First-principles data

* orthorhombic Mo3Pt5 in Pmm2, No. 25: r2SCAN d_max from Pt to its first coordination shell 2.949 Å
* hexagonal Sc3RuCoAl3Ga in P-6, No. 174: PBEsol mean atomic volume 16.3 A^3/atom